DFT results

PBE+D3(BJ) gives Mo2S3Se (Pmm2) a formation energy of -0.93 eV/atom.
DFT (LDA) predicts that W3MoS8 (P-6m2, #187) (remark: doubtful: it includes the strain energy of another functional's geometry) has a formation energy of -1.03 eV/atom.
PBE+D3(BJ) predicts that B4N3P (P-6m2) has a formation energy of -0.22 eV/atom.
SevenNet-l3i5 (machine-learned potential) predicts that SrPbHf2O6 (P4/mmm, #123) has a formation energy of -2.95 eV/atom.
DFT (r2SCAN) gives InVP2I2 (Pm) (remark: doubtful: it includes the strain energy of another functional's geometry) a formation energy of -0.18 eV/atom.
DFT (PBEsol) gives Cu3TaAs2I2 (Cm, #8) a formation energy of -0.03 eV/atom.
DFT (r2SCAN) predicts that Bi2TiAlO6 (P4/mmm, #123) has a formation energy of -2.18 eV/atom.
DFT (LDA) predicts that alpha-SnO (P4/nmm, #129) (remark: doubtful: it includes the strain energy of another functional's geometry) has a formation energy of -1.52 eV/atom. In the lab, it shows a formation enthalpy of -286.2 kJ/mol, or -1.483 eV/atom (298 K).
AM05 gives Ni3Cu3Sn2 (R-3m, #166) (remark: doubtful: it includes the strain energy of another functional's geometry) a formation energy of -0.10 eV/atom.
DFT (PBEsol) predicts that LaAl6 (Pm-3m, #221) has a formation energy of 0.62 eV/atom.
DFT (PBEsol) predicts that Nb4VCr2N7 (C2/m) (remark: doubtful) has a formation energy of -0.98 eV/atom.
PBE+U predicts that Ba2CrAlO5 (Imma, #74) has a formation energy of -3.00 eV/atom.
MACE-MPA-0 (machine-learned potential) gives Zn2SSe (F-43m, #216) a formation energy of -0.76 eV/atom.
DFT (r2SCAN) gives Co3PdCu2 (P3m1, #156) (remark: doubtful: it includes the strain energy of another functional's geometry) a formation energy of 0.10 eV/atom.
DFT (PBE) predicts that AlGe2TaO6 (Fm-3m, #225) (remark: doubtful: it includes the strain energy of another functional's geometry) has a formation energy of -1.99 eV/atom.
DFT (r2SCAN) gives Rb3As5O9 (P31m, #157) a formation energy of -1.53 eV/atom.
PW91 gives ScGaN2 (P3m1, #156) a formation energy of -1.01 eV/atom.
PET-OMAD-S (machine-learned potential) predicts that AgCuN (Cmce, #64) (remark: doubtful: it relaxed to a cell whose proportions differ from the given one's by over 8%) has a formation energy of 0.62 eV/atom.
r²SCAN+SOC gives TaNbC2 (P-6m2, #187) (remark: doubtful: it includes the strain energy of another functional's geometry) a formation energy of -0.58 eV/atom.
DFT (r2SCAN) predicts that PtZn3Se3Te (P4/mmm, #123) has a formation energy of -0.36 eV/atom.
DFT (PBEsol) gives CaHfMn4Si4 (C2/m, #12) a formation energy of -0.51 eV/atom.
DFT (LDA) predicts that CoPt2NiSi4 (Pm) has a formation energy of -0.70 eV/atom.
DFT (r2SCAN) predicts that ZrSn3S8 (R-3m) has a formation energy of -0.79 eV/atom.
DFT (PBE) gives ScNbO4 (P-4m2, #115) (remark: doubtful: it includes the strain energy of another functional's geometry) a formation energy of -2.95 eV/atom.